{"formula": "ScRhSn", "sg": "Pnma, #62", "xc": "MACE-MPA-0 (machine-learned potential)", "E_f [eV/atom]": -0.81}